the step Cu(CF3C(O)CC(CF3)O)* → Cu* + CF3C(O)CC(CF3)O* on the Al-terminated θ-CuAl2(001) surface was studied in rev-vdW-DF2 (remark: this method missed its lab check), where its activation barrier from the adsorbed reactant equals 0.48 eV.
Al(N(CH3)2)2Cl* → Al(N(CH3)2)2* + Cl* on the Al/Ir-terminated IrAl(110) surface was studied in rev-vdW-DF2, where its Al-Cl distance in the transition state (breaking bond) equals 3.06 Å, its magnitude of the transition state's imaginary frequency (rigid slab) equals 95 cm-1, its net Bader charge on the adsorbate in the transition state equals -0.12 e and its zero-point correction to the forward barrier equals -0.04 eV.
Interstitial Mo in MoAl5 [R-3c] was studied in r2SCAN + defect scattering theory (remark: not checked against measurements; a host atom left its site as it relaxed; may depend on the cell's size), where its residual resistivity in the dilute limit (averaged over directions) equals 59.7 μΩ cm per at.%, its residual resistivity in the dilute limit (along a) equals 62.5 μΩ cm per at.% and its residual resistivity in the dilute limit (along c) equals 54.1 μΩ cm per at.%.
Within r2SCAN-D4//PBE0-D3(BJ), the gas-phase reaction Hdmap → CH3CHCHN(CH3)CH3 + H2O (Hdmap: 1-dimethylamino-2-propanol) (remark: not checked against measurements) is found to have a reaction enthalpy at 298 K of 38.1 kJ/mol.
The reaction N-H* + Ru(EtCp)(dmpd) → N-Ru(EtCp)* + Hdmpd (Ru(EtCp)(dmpd) = (2,4-dimethylpentadienyl)(ethylcyclopentadienyl)ruthenium) on AlN(0001) fully covered by NH2 and NH3 in a 3:1 ratio, one per top Al site (A = 1.00 nm², P = 10 Pa) was studied in transition-state theory on optB88-vdW//r2SCAN+rVV10 (remark: r2SCAN+rVV10 missed its lab check on sticking probabilities; a higher saddle may lie on the way; crowded by its periodic images; the polar slab has an unscreened field), where its log10 of the net rate per site in s⁻¹, ignoring competing reactions (150 °C) equals -20.9, its log10 of the net rate per site in s⁻¹, ignoring competing reactions (250 °C) equals -17.1, its log10 of the net rate per site in s⁻¹, ignoring competing reactions (350 °C) equals -14.5 and its log10 of the net rate per site in s⁻¹, ignoring competing reactions (450 °C) equals -12.6.
An S atom (bonded to H and C, and to Hf of the surface) of intact adsorbed HexSH on amorphous HfO2 with 6.7 OH groups/nm² (surface concentration Γ = 0.84 nm⁻²) was studied in r2SCAN on r2SCAN+rVV10 geometries (remark: one small patch, and a learned potential made the glass), where its Bader charge of S (ground state) equals -0.07 e, its Bader charge of S (with the core hole, counting its charge) equals -0.12 e and its adsorbate's gain of Bader electrons with the core hole (which overstates the charge transfer) equals 0.18.
the gas-phase reaction Ge(OEt)2 → Ge(OH)(OEt) + C2H4 was studied in ωB97M-V//PBE0-D3(BJ) (remark: not checked against measurements), where its reaction enthalpy at 298 K equals 54.4 kJ/mol, its Gibbs energy of reaction at 298 K and 1 bar equals 7 kJ/mol, its Gibbs energy of reaction at 500 K and 1 bar equals -27 kJ/mol and its Gibbs energy of reaction at 700 K and 1 bar equals -62 kJ/mol.
dissociative electron ionisation of an isolated ZrOI2 molecule giving neutral ZrOI, I⁺ and 2 outgoing electrons was studied in r2SCAN-D4//ωB97X-D3(BJ) (remark: not checked against measurements; includes a large, rough spin-orbit shift), where its thermochemical threshold energy at 0 K equals 13.97 eV.
the gas-phase ion-pair formation e⁻ + Si(NH2)(OMe) → Si(NH2)⁺ + OCH3⁻ + e⁻ was studied in ωB97M-V//ωB97X-D3(BJ) (remark: not checked against measurements), where its thermochemical threshold energy at 0 K equals 9.79 eV.
Sc substituting for Al at the asymmetric 35.4° grain boundary (1 -4 1)/(-11 -4 5) (Σ27) in L12 Al3Sc (0.94 antisite defects per nm², lowest-energy structure found) was studied in r2SCAN + Landauer transport (remark: this method missed its lab check on pure metals' clean boundaries; includes any change in the boundary's own structure), where its specific resistance added to the clean boundary's equals 0.027 fΩ m².
P replacing Si adjacent to O replacing N in β-Si3N4 [P6_3/m] (charge -1, spin 1/2, on the N site with 3 Si at a mean 1.73 Å, about C1 symmetry, nucleus: P with 2 N at 1.74 to 1.76 Å, part of the defect and with the most spin) was studied in r2SCAN on HSE06 geometries (remark: this charge is never the stable one), where its net spin on the atom (in its Voronoi cell) equals 0.566 electrons.
Fe replacing Ga in monoclinic Ga2O3 (octahedral Ga site, charge +2, 3 unpaired electrons, no free-carrier scattering, 1e20 defects/cm³) was studied in PBEsol (partly with r2SCAN force constants) + T-matrix and Boltzmann transport (remark: the same calculation in r2SCAN missed its lab check on dopants that give free carriers; the defect's scattering is probably a little low; leaves out scattering by the defect's spin or reorientation; the change in the bonds probably reaches beyond the atoms calculated; the longest shear waves are probably too slow; sensitive to a small gap between the defect's levels), where its mean phonon-defect scattering rate from the force-constant change alone (1 THz) equals 0.66 ns⁻¹.
Within HSE06-D3//r2SCAN+rVV10, RuO4 adsorption on OH- and H-covered Si(100)-2×1, one OH and one H per dimer, all OH on the same side of the row (coverage 0.85 per nm², reacted: split into RuO2 (on Si) and 2 × O (on Si), 2 Ru-O bonds opened) (remark: not checked against measurements; other products may be lower) is found to have a reactive adsorption energy from the gas (negative if exothermic) of -9.07 eV.
Within GGA-PBEsol, the band of the O-H stretch of OH bonded to two In (3 modes per cell) on hydroxylated (111) facet of bixbyite-structured In2O3 with 3.4 bridged OH groups/nm² (1.8 nm² supercell) (remark: not checked against measurements; rough, from few k-points) is found to have an infrared intensity (per cell, summed over both in-plane directions) of 1.2 km/mol.
Within one-shot HSE06 on r2SCAN+rVV10 orbitals and geometries, a free-standing (100) film of 6 cation layers cut from θ (C2/m) Al2O3 (indexed on a 11.8 × 2.9 × 5.6 Å cell, 2×1 cell, with 2 × (O replaced by 2 F) on each face per 33 Å² cell) (remark: not checked against measurements) is found to have a surface energy (mean of both faces, relative to the crystal and free HF and H2O at 0 K) of 0.1 J/m², an energy relative to the bulk α (corundum, R-3c) phase and free HF and H2O at 0 K of 57.6 meV per cation, an energy of the crystal that it was cut from relative to the bulk α (corundum, R-3c) phase of 45.1 meV per cation, an energy change from the bare film (per O replaced by 2 F, taking up HF and giving off H2O, negative if favorable) of -0.613 eV and a change in ionisation energy from the bare film (from the bulk band edge, mean of both faces) of 1.86 eV.
C14 Laves phase KAu2 [P63/mmc] (r2SCAN structure) was studied in LAK, where its mean Fermi velocity equals 10.0 ×10⁵ m/s.
A Ga atom (bonded to 4 O at 1.83 to 1.89 Å) in amorphous In-Ga-Zn oxide (In:Ga:Zn = 1:3:2) (defect-free, quenched sample 4) was studied in LAK on r2SCAN geometries (remark: such values missed their lab check; a learned potential made the glass), where its quadrupole coupling C_Q of ⁷¹Ga equals 13.9 MHz.
Within r2SCAN+rVV10, tetragonal Hf0.5Zr0.5O2 (P42/nmc) (on a (111) polar-phase template at 0% epitaxial strain, in its own energetically favored orientation, one Hf16Zr16O64 quasirandom configuration) is found to have an effective coordination number of Hf of 6.6, a mean bond length of Hf of 2.139 Å, an effective coordination number of Zr of 6.6, a mean bond length of Zr of 2.153 Å, an effective coordination number of O of 3.3 and a mean bond length of O of 2.146 Å.
Within r2SCAN + Boltzmann transport with a constant relaxation time, Re2Sc5C7 [Cmmm] (r2SCAN-optimized geometry with lattice parameters c < a < b) (remark: this method missed its lab check on Hall coefficients for a constant mean free path; a component's sign depends on the scattering that is assumed; so anisotropic that a polycrystal's value can lie far from the mean) is found to have an ordinary weak-field Hall coefficient at 295 K (negative if electron-like) (field along a) of 8.03 ×10⁻¹⁰ m³/C, an ordinary weak-field Hall coefficient at 295 K (negative if electron-like) (field along b) of 1.32 ×10⁻¹⁰ m³/C, an ordinary weak-field Hall coefficient at 295 K (negative if electron-like) (field along c) of 19.8 ×10⁻¹⁰ m³/C and an ordinary weak-field Hall coefficient at 295 K (negative if electron-like) (averaged over directions) of 9.72 ×10⁻¹⁰ m³/C.
Within rev-vdW-DF2, the band of the antisymmetric Si-O stretch of O bonded to two Si (the lower in wavenumber of 2 such; one mode per cell) at the reacting site after the step O-H* + O-SiH3* → (O)2SiH2* + H2 (earlier: SiH3(NiPr2) binds at O-H and loses NiPr2 as HNiPr2) on amorphous SiO2 with 4.1 OH/nm² (1.5 nm² supercell) (remark: one small patch, and a learned potential made the glass; the product may have lower forms) is found to have a mean length of the stretching bonds of 1.650 Å.
Within r2SCAN-D4/SMD//B3LYP-D4 with 12 explicit outer waters, the aqueous equilibrium [Pt(H2O)4]²⁺ + C6H4N3⁻ ⇌ [Pt(C6H5N3)(OH)(H2O)2]⁺ + H2O (ligand, in any protonation state: benzotriazole) (remark: the same calculation in ωB97M-V/SMD missed its lab check; the method's mean absolute error on like measurements is 1.9 log units) is found to have a log10 of the binding constant at 25 °C of 15.5.
Within HSE, Mg_i diffusion in alpha-GaN (path: the lowest for long-range travel, charge +2) (remark: a rival form or path lies close; not checked against measurements) is found to have a lowest principal value of the saddle's elastic dipole less the ground state's orientation average (positive if it expands the crystal) of 1.3 eV, a middle principal value of the saddle's elastic dipole less the ground state's orientation average (positive if it expands the crystal) of 9.1 eV and a highest principal value of the saddle's elastic dipole less the ground state's orientation average (positive if it expands the crystal) of 9.1 eV.
An O atom (bonded to H and C, and to W of the surface) of intact adsorbed acetic acid on clean W(110) (surface concentration Γ = 0.88 nm⁻²) was studied in PBEsol ΔSCF on r2SCAN+rVV10 geometries (remark: its lab check passed, but had no case like this; at best metastable, as a reacted form is lower), where its core-level O 1s binding energy (from the Fermi level, calibrated to one measured line) equals 533.43 eV.
A Ga atom (bonded to 4 O; 3.97 Å from the defect) at an O vacancy holding two H (charge +2; as one H on metal and a hydroxyl; the missing O was bonded to 3 Ga; nearest metals Ga at 1.8 Å, Ga at 1.9 Å, Ga at 2.2 Å, Ga at 3.4 Å and Ga at 3.7 Å) in amorphous gallium-zinc oxide (5:1 Ga:Zn) was studied in HSE06 on r2SCAN geometries (remark: such values missed their lab check; a learned potential made the glass), where its quadrupole coupling C_Q of ⁷¹Ga equals -16.1 MHz.